{"formula": "MnIn12", "sg": "Im-3", "case": "under 1 GPa", "xc": "PBEsol", "magnetization M [Bohr magnetons per atom]": 0.2}
{"formula": "Mo2N", "sg": "I41/amd", "case": "+0.8% uniaxial strain along [110]", "xc": "MACE-MPA-0 (machine-learned potential)", "energy difference ΔE with respect to the unstrained lattice [meV atom⁻¹]": 0.531, "uniaxial stress σ (positive in tension) [GPa]": 1.734}
{"formula": "C4H6Se2", "sg": "P21/c", "xc": "HSE06+D3", "calculated Eg^dir [eV]": 2.211}
{"formula": "molybdenum diarsenide", "sg": "Cmc21", "case": "under 12 GPa", "xc": "r²SCAN", "near-Fermi-level density of states (DOS, window half-width ≈ 0.2 eV) [states/eV per atom]": 0.155}
{"formula": "SrSnP2O8", "sg": "C2/m", "xc": "vdW-DF", "remark": "doubtful: it includes the strain energy of another functional's geometry", "formation enthalpy [eV atom⁻¹]": -2.3}
{"formula": "In4Sn4Bi3Sb", "sg": "P-43m", "xc": "r2SCAN+rVV10", "remark": "doubtful", "near-Fermi-level density of states (DOS, window half-width ≈ 0.4 eV) [states/eV per atom]": 0.311}
{"formula": "Ti2PdNiSi4", "sg": "Pm", "xc": "r2SCAN+rVV10", "cell volume per atom [Å^3/atom]": 14}
{"formula": "SnGe3C6", "sg": "R3m", "xc": "PBEsol", "formation enthalpy [eV atom⁻¹]": 1.0}
{"formula": "WAs", "sg": "Pnma", "xc": "CHGNet 0.3.0 (machine-learned potential)", "cell volume per atom [Å^3/atom]": 17}
{"formula": "BaBi2", "sg": "P21/m", "xc": "r2SCAN+SOC", "near-Fermi-level density of states (DOS, window half-width ≈ 0.2 eV) [states/eV per atom]": 0.243}
{"formula": "Fe3Ni", "sg": "P4/mmm", "xc": "MACE-MPA-0 (machine-learned potential)", "cell volume per atom [Å^3/atom]": 12}
{"formula": "BaIrO2", "sg": "Cmcm", "case": "biaxial ε∥ = +2%, (010) plane", "xc": "HSE12s", "calculated band gap [eV]": 0.0}